First-principles data

Formula  Symmetry  System  Theory  Result
IrPdIn  C2/m, no. 12  -  DFT-PBEsol  DOS within ~0.2 eV of E_F 0.768 states/eV per atom; Hill shear modulus 65.75 GPa; polycrystalline Young's modulus (Hill) 177.7 GPa; direction-averaged ω_p 3.213 eV; direction-averaged resistivity scaling figure of merit (ρ_0λ) 14.69 10⁻¹⁶ Ω m²; Poisson's ratio (Hill) 0.351
SrPbCl4  R-3m, no. 166  1:1 superlattice  PET-OMat-S (machine-learned potential)  ΔH_f -2.01 eV atom⁻¹
CsGeSbCl6  P312  -  DFT-HSE06  theoretical energy band gap 3.93 eV
TaNb2Ti2N5  P3m1, no. 156  -  DFT-r2SCAN  electrical resistivity at 300 K 64.9 μΩ cm